crystal	space group	method	result
KHg2AlSe4	I222	HSE06	calculated band gap 1.9 eV
TiFeNiIr	Pmmm	r2SCAN	absorption of a small sphere in water (400 to 700 nm) 7.7 μm²/μm³; absorption of a small sphere in water (700 to 1350 nm) 2.8 μm²/μm³
BiSn2Te3	Immm	r2SCAN+rVV10	states at Fermi level with spin-orbit coupling 0.24 per eV per atom
monoclinic K3Ce2TiSe6	C2/m, No. 12	r2SCAN+rVV10	nearest neighbours (Ti–Se) 2.68 Å; nearest neighbours (Ce–Se) 2.96 Å; nearest neighbours (K–Se) 3.22 Å